First-principles data

- NbPdCu (P-6m2): r2SCAN average net Bader charge per Nb atom 1.08 e, average net Bader charge per Pd atom -0.82 e, average net Bader charge per Cu atom -0.27 e
- ε-Fe2N: r2SCAN average net Bader charge per Fe atom 0.75 e, average net Bader charge per N atom -1.50 e
- Y6SeS5 (C2/m, #12): r2SCAN average net Bader charge per Y atom 1.72 e, average net Bader charge per Se atom -1.57 e, average net Bader charge per S atom -1.75 e
- ScNi2Al (P6_3/mmc, #194): r2SCAN average net Bader charge per Sc atom 1.49 e, average net Bader charge per Ni atom -1.34 e, average net Bader charge per Al atom 1.18 e
- MnS (Amm2, #38): r2SCAN average net Bader charge per Mn atom 1.20 e, average net Bader charge per S atom -1.20 e
- Hf3C2S (P6_3/mmc, #194): r2SCAN average net Bader charge per Hf atom 1.93 e, average net Bader charge per C atom -2.19 e, average net Bader charge per S atom -1.40 e
- alpha-Na2B12H12: r2SCAN average net Bader charge per Na atom 0.90 e, average net Bader charge per B atom 0.50 e, average net Bader charge per H atom -0.65 e
- La6Sb4O12Se3 (Fd-3m, #227): r2SCAN average net Bader charge per La atom 2.15 e, average net Bader charge per Sb atom 1.74 e, average net Bader charge per O atom -1.36 e, average net Bader charge per Se atom -1.19 e
- Fe2TiSi (P4/mmm, #123): r2SCAN average net Bader charge per Fe atom -0.62 e, average net Bader charge per Ti atom 1.34 e, average net Bader charge per Si atom -0.10 e
- Y8Ga3Te4Se (R-3m, #166): r²SCAN+rVV10 average net Bader charge per Y atom 1.66 e, average net Bader charge per Ga atom -2.01 e, average net Bader charge per Te atom -1.43 e, average net Bader charge per Se atom -1.55 e
- SiH2Se (Pnna, #52): r²SCAN+rVV10 average net Bader charge per Si atom 2.53 e, average net Bader charge per H atom -0.67 e, average net Bader charge per Se atom -1.20 e
- Tl3Rh3NpS8 (R-3m): r2SCAN average net Bader charge per Tl atom 0.63 e, average net Bader charge per Rh atom 0.60 e, average net Bader charge per Np atom 1.96 e, average net Bader charge per S atom -0.70 e
- ZnCr2GeO6 (R3, #146): r²SCAN+U average net Bader charge per Zn atom 1.37 e, average net Bader charge per Cr atom 1.89 e, average net Bader charge per Ge atom 2.49 e, average net Bader charge per O atom -1.27 e
- Pd8Sn2Sb (Immm, #71): r2SCAN average net Bader charge per Pd atom -0.27 e, average net Bader charge per Sn atom 0.81 e, average net Bader charge per Sb atom 0.58 e
- TlCuMnTe2Se (P2_1/m, #11): r²SCAN+rVV10 average net Bader charge per Tl atom 0.51 e, average net Bader charge per Cu atom 0.19 e, average net Bader charge per Mn atom 1.04 e, average net Bader charge per Te atom -0.48 e, average net Bader charge per Se atom -0.79 e
- Pd14AgAl (Amm2, #38): r2SCAN average net Bader charge per Pd atom -0.12 e, average net Bader charge per Ag atom -0.01 e, average net Bader charge per Al atom 1.73 e
- InTiSe2 (R-3m, #166): r2SCAN average net Bader charge per In atom 0.30 e, average net Bader charge per Ti atom 1.66 e, average net Bader charge per Se atom -0.98 e
- HoRhSn (P-62m, #189): r2SCAN average net Bader charge per Ho atom 1.57 e, average net Bader charge per Rh atom -1.36 e, average net Bader charge per Sn atom -0.20 e
- AgSe2Cl (P2_1/c, #14): r²SCAN+rVV10 average net Bader charge per Ag atom 0.49 e, average net Bader charge per Se atom 0.06 e, average net Bader charge per Cl atom -0.60 e
- CdAl3(BO3)4 (R32): r2SCAN average net Bader charge per Cd atom 1.42 e, average net Bader charge per Al atom 2.61 e, average net Bader charge per B atom 2.44 e, average net Bader charge per O atom -1.58 e
- YMg14Ga (P-6m2): r2SCAN average net Bader charge per Ga atom -2.39 e
- Fe5Al3 (Im-3m, #229): r2SCAN average net Bader charge per Fe atom -0.80 e, average net Bader charge per Al atom 1.33 e
- LaCuZn3 (Cmcm): r2SCAN average net Bader charge per La atom 1.51 e, average net Bader charge per Cu atom -0.64 e, average net Bader charge per Zn atom -0.29 e
- Ag7In2Ga2 (C2/m, #12): r2SCAN average net Bader charge per Ag atom -0.13 e, average net Bader charge per In atom 0.30 e, average net Bader charge per Ga atom 0.13 e
- LaZnIn3 (I4mm): r2SCAN average net Bader charge per La atom 1.44 e, average net Bader charge per Zn atom -0.35 e, average net Bader charge per In atom -0.36 e
- RaCo2(PO4)2·H2O (C2): r²SCAN+U average net Bader charge per Ra atom 1.74 e, average net Bader charge per Co atom 1.45 e, average net Bader charge per H atom 0.63 e, average net Bader charge per P atom 3.86 e, average net Bader charge per O atom -1.51 e
- Ti5Nb2O14 (Cmmm, #65): r²SCAN+U average net Bader charge per Ti atom 2.32 e, average net Bader charge per Nb atom 2.86 e, average net Bader charge per O atom -1.24 e
- YRh4O8 (R-3m, #166): r2SCAN average net Bader charge per Y atom 2.25 e, average net Bader charge per Rh atom 1.39 e, average net Bader charge per O atom -0.98 e
- Sc2FeRh (P4/mmm, #123): r2SCAN average net Bader charge per Sc atom 1.46 e, average net Bader charge per Fe atom -1.24 e, average net Bader charge per Rh atom -1.68 e
- Ca3LaV4O12 (Pm, #6): r²SCAN+U average net Bader charge per Ca atom 1.61 e, average net Bader charge per La atom 2.14 e, average net Bader charge per V atom 2.14 e, average net Bader charge per O atom -1.30 e
- Sc4W2Al3C3 (C2/c, #15): r2SCAN average net Bader charge per Sc atom 1.57 e, average net Bader charge per W atom 0.45 e, average net Bader charge per Al atom -0.50 e, average net Bader charge per C atom -1.88 e
- NiIr2 (P-3m1): r2SCAN average net Bader charge per Ni atom 0.29 e, average net Bader charge per Ir atom -0.15 e